Calculated properties

At the HSE06 level, a neutral As monovacancy (V$_\text{As}$) in Ti$_6$ZnAs$_2$ [P31m] (vs. pure elements, 54 atoms/cell) (remark: doubtful: it includes the strain energy of another functional's geometry) shows an E$_f$ of 4.89 eV.
At the PBEsol level, BaZrP$_2$ [C2/m] shows an incompressibility of 77 GPa.
According to rev-vdW-DF2, a sheet of BiSbTe$_3$ [P2$_1$/m] (1 layer thick) has an EA of 4.54 eV.
At the OFR2 level, MgHfPt$_2$Bi$_2$ [I-42d] (remark: doubtful: it includes the strain energy of another functional's geometry) shows a ΔH$_f$ of -0.68 eV per atom.